Calculations on a C substitutional on N (CN) in ZrN (P63/mmc, #194) (+0.8% biaxial strain in the (0001) plane, 1/18 doping) with PET-MAD-S 1.6 (machine-learned potential) yield an energy of substitution of 2.0 eV.
With PBE+D3(BJ), we obtain for Cd2Zr2P3Cl3 (C2/m) a volume per atom of 22 Å^3/atom.